First-principles data

α-GaN, defect pair of a Mn substitutional on Ga and Be in an interstitial position (Mn_{Ga}–Be_{i}), charge +2, spin 2, about Cs symmetry, nucleus: Ga with 4 N at 1.94 to 1.98 Å, 3.22 Å from the atom with the most spin / PBEsol on HSE06 geometries / C_Q(⁶⁹Ga) 7.89 MHz / Voronoi atomic spin population ρ 0.010 electrons
monoclinic Ga2O3, defect pair of a Li substitutional on Ga and a S substitutional on O (Li_{Ga}–S_{O}), charge -1, spin 1/2, on the Ga site with 4 O at a mean 1.84 Å and the O site with 3 Ga at a mean 1.91 Å, about Cs symmetry, nucleus: Ga with 4 O at 1.83 to 1.87 Å, 3.29 Å from the atom with the most spin, mean of 2 alike / PBEsol on HSE06 geometries (remark: this charge is never the stable one) / C_Q(⁶⁹Ga) 17.2 MHz / Voronoi atomic spin population ρ 0.002 electrons